First-principles data

formula; method; remark; result
protolytic ligand exchange V(N(CH₃)₂)4 + N₂H₄ → V(N(CH₃)₂)3(NH₂NH) + HN(CH₃)₂ in the gas phase; ωB97M-V//ωB97X-D3(BJ); this method missed its lab check on transition metals' reaction enthalpies; "reaction enthalpy at 298 K 0.9 kJ/mol; Gibbs energy of reaction at 100 °C and 1 bar -4.0 kJ/mol; Gibbs energy of reaction at 200 °C and 1 bar -5.8 kJ/mol; Gibbs energy of reaction at 300 °C and 1 bar -7.7 kJ/mol; Gibbs energy of reaction at 400 °C and 1 bar -9.8 kJ/mol"
the gas-phase protolysis WBr4I + HI → WBr3I2 + HBr; CCSD(T)//ωB97X-D3(BJ); "the same calculation in ωB97M-V missed its lab check on transition metals' reaction enthalpies; strong spin-orbit coupling is left out"; reaction enthalpy at 298 K -2.1 kJ/mol